r2SCAN+rVV10 run on ordered Hg0.25Cd0.75Te [I-42m], neutral tellurium vacancy (V(Te)) finished: change of the net moment by a vacancy = 0.00 μB
r2SCAN+rVV10 run on Er2CoSbI2 [P3m1], neutral I vacancy (remark: 4f moments left out) finished: change of the net moment by a vacancy = 1 μB